InGaZnO4 (amorphous, low density, 5.53 g/cm³), Ga atom (bonded to 4 O; 3.91 Å from the defect) at an O vacancy (charge +2; the missing O was bonded to 2 In and 1 Ga; nearest metals In at 2.1 Å, In at 2.5 Å, Ga at 2.6 Å, Ga at 3.2 Å and Zn at 3.6 Å)
functional: LAK on r2SCAN geometries
remark: such values missed their lab check; a learned potential made the glass; includes a lasting rearrangement of the glass
⁷¹Ga C_Q: -24.5 MHz